Computed values

| crystal | system | method | remark | result |
|---|---|---|---|---|
| bare Ir(111) | F atom (in F5W; bonded to W, and to Ir of the surface; one of 2 alike) of the adsorbed product of the step WF6 → WF5* + F*, coverage 0.98 per nm² | r2SCAN on r2SCAN+rVV10 geometries | the product may have lower forms | ground-state Bader charge of F -0.65 e; atoms-in-molecules (AIM) charge on F with the core vacancy present and its charge counted -0.03 e; extra electrons in the adsorbate's Bader volumes with the core hole relative to the ground state (overestimate of charge transfer) 0.58; spread of initial-state F 1s binding-energy shifts over like sites (maximum minus minimum) 0.07 eV |
| clean InP(110) | F atom (bonded to P of the surface) of reacted SF6 (split into F3S (with no bond to the surface), 2 × F (on In) and F (on P)), adsorption density 0.68 nm⁻² | r2SCAN on r2SCAN+rVV10 geometries | other products may be lower | ground-state Bader charge of F -0.81 e; atoms-in-molecules (AIM) charge on F with the core vacancy present and its charge counted -0.05 e; extra electrons in the adsorbate's Bader volumes with the core hole relative to the ground state (overestimate of charge transfer) 0.21 |
| metal-insulator-metal stack (monoclinic HfO2(001), Ti3AlC(001) electrodes) | added F atom (bonded to 5 Ti at 2.05 to 2.09 Å; 2.1 Å into the electrode from the electrode's outer plane) at F on C's site (2.1 Å into the electrode from the electrode's outer plane) in a stack | r²SCAN | one small model of the interface; includes a wider rearrangement of the stack; the stack's own moments are left out | ground-state Bader charge of F -0.91 e |
| argutite (GeO2) | Al–F defect pair (Al_Ge–F_O), charge 0, atom: F with 1 Al at 1.94 Å, 2 Ge at 2.01 to 2.08 Å and 1 O at 2.40 Å, part of the defect | r²SCAN | - | ground-state Bader charge of F -0.82 e |
| bare Al(111) | F atom (bonded to Al of the surface; one of 2 alike) of reacted NF3 (split into N (on Al) and 3 × F (on Al)), coverage 0.91 per nm² | r2SCAN on r2SCAN+rVV10 geometries | other products may be lower | ground-state Bader charge of F -0.86 e; atoms-in-molecules (AIM) charge on F with the core vacancy present and its charge counted -0.05 e; extra electrons in the adsorbate's Bader volumes with the core hole relative to the ground state (overestimate of charge transfer) 0.26; spread of initial-state F 1s binding-energy shifts over like sites (maximum minus minimum) 0.19 eV |
| bare (0001) face of beta-Si3N4 | F atom (bonded to C; F-C 1.33 Å; one of 6 alike) of intact adsorbed octafluorocyclobutane, adsorption density 0.67 nm⁻² | r2SCAN on r2SCAN+rVV10 geometries | the surface is metastable, as it has a lower form; at best metastable, as a reacted form is lower | ground-state Bader charge of F -0.65 e; spread of initial-state F 1s binding-energy shifts over like sites (maximum minus minimum) 0.23 eV |
| clean anatase-TiO2(101) slab | F atom (bonded to Ti of the surface; F-surface Ti 1.95 Å) of reacted NF3 (split into NO (with O from the slab, with no bond to the surface) and 3 × F (on Ti)), adsorption density 0.86 nm⁻² | r2SCAN on r2SCAN+rVV10 geometries | other products may be lower; less sure, as electrons probably drifted into a level that the hole pulls down | atoms-in-molecules (AIM) charge on F with the core vacancy present and its charge counted 0.02 e; extra electrons in the adsorbate's Bader volumes with the core hole relative to the ground state (overestimate of charge transfer) 0.37 |
| bare monoclinic ZrO2(-111) | F atom (in F4W; bonded to W; one of 2 alike) of the adsorbed product of the step WF5* → WF4* + F* (earlier: WF6 dissociates at its bond to F), coverage 0.75 per nm² | r2SCAN on r2SCAN+rVV10 geometries | the product may have lower forms | ground-state Bader charge of F -0.59 e; atoms-in-molecules (AIM) charge on F with the core vacancy present and its charge counted 0.07 e; extra electrons in the adsorbate's Bader volumes with the core hole relative to the ground state (overestimate of charge transfer) 0.40; spread of initial-state F 1s binding-energy shifts over like sites (maximum minus minimum) 0.16 eV |
| additional F atom in a-Ta4N | one structural model, energetically preferred site, distances to Ta: 2.06, 2.16, 2.19 Å | r²SCAN | a most stable site has a host atom moved to another place, and a lower one may have been missed; a learned potential made the glass | partial charge on fluorine from Bader analysis -0.83 e; approximate partial atomic volume of fluorine 11.5 Å3; maximum host-atom displacement (N atom) 1.92 Å |